Calculated properties

hydroxylated m-HfO$_{2}$(-111) slab with 2.3 singly coordinated and 2.3 bridge-bonded OH groups per nm² of surface, surface O atom (bonded to H and Hf, and to Si of the adsorbate; donating an H bond to F; 0.2 Å above the adsorbate-free surface's top heavy atom) beside reacted SiMe3F (split into C3H9Si (on O) and F (on Hf)), coverage 0.76 per nm² / PBEsol ΔSCF on r2SCAN+rVV10 geometries (remark: its lab check passed, but had no case like this; other products may be lower) / core-level O 1s binding energy (from the vacuum level of the adsorbate-free surface, calibrated to one measured line): 537.64 eV / core-level O 1s binding-energy shift (relative to the substrate's own line): 2.30 eV